Simulation summary

| Compound | Space group | System | Theory | Remark | Energy of formation [eV] |
|---|---|---|---|---|---|
| BaLaRu2Ge2 | P4mm | neutral Ge vacancy (site 2 of 2), 24-atom cell, from the pure elements | PBEsol | - | 3.56 |
| In8S2Se5Te | P3m1 | neutral selenium monovacancy (site 5 of 5), 48-atom simulation cell, with respect to the elemental phases | rVV10 | - | 2.10 |
| Ge7Se7SnTe | Pmm2 | neutral selenium monovacancy (site 1 of 5), 32-atom simulation cell, with respect to the elemental phases | LDA | doubtful: it includes the strain energy of another functional's geometry | 2.95 |
| FNdSe | P4/nmm | neutral copper in an interstitial position, 24-atom simulation cell, with respect to the elemental phases | MACE-MPA-0 (machine-learned potential) | - | 1.46 |
| Mo3Ta | P4/mmm | neutral molybdenum monovacancy (site 3 of 4), Mo-rich environment, 32 atoms per supercell | r2SCAN+SOC | - | 4.16 |
| ZnSe | R3m | neutral Se vacancy (site 2 of 4), 32-atom cell, Se-rich | PBEsol | - | 3.58 |
| CdMgSe3Zn | P63mc | neutral hydrogen in an interstitial position, 36-atom simulation cell, with respect to the elemental phases | r2SCAN | - | 2.18 |
| CoFe5MnNi | Immm | neutral nickel-on-cobalt antisite, 32-atom simulation cell, with respect to the elemental phases | PET-OMat-S (machine-learned potential) | - | 0.28 |
| MgSSe7Zn7 | Cm | neutral native sulfur interstitial, 32-atom simulation cell, with respect to the elemental phases | SevenNet-0 (machine-learned potential) | - | 1.52 |
| NpSbSe | P4/nmm | neutral antimony monovacancy, 24-atom simulation cell, with respect to the elemental phases | HSE06 | doubtful: it includes the strain energy of another functional's geometry | 0.98 |
| In3AlN4 | Pmn21 | neutral N vacancy (site 3 of 4), 32-atom cell, from the pure elements | r2SCAN | - | 1.80 |
| AlAu2Y3 | P4/mmm | neutral boron in an interstitial position, 24-atom simulation cell, with respect to the elemental phases | r2SCAN+SOC | doubtful: it includes the strain energy of another functional's geometry | 0.75 |
| ordered Mg0.75Zn0.25O | P-43m | neutral oxygen monovacancy, 32-atom simulation cell, with respect to the elemental phases | r2SCAN | - | 5.96 |
| CuInPd2 | I4/mmm | neutral copper-on-indium antisite, 32-atom simulation cell, with respect to the elemental phases | HSE06 | doubtful: it includes the strain energy of another functional's geometry | 1.37 |
| Ga2MoNi9 | P4/mmm | neutral molybdenum monovacancy, 48-atom simulation cell, with respect to the elemental phases | PET-OMat-S (machine-learned potential) | - | 1.62 |
| Co6S8Sr | R-3 | neutral cobalt monovacancy, 30-atom simulation cell, with respect to the elemental phases | LDA | doubtful: it includes the strain energy of another functional's geometry | 1.68 |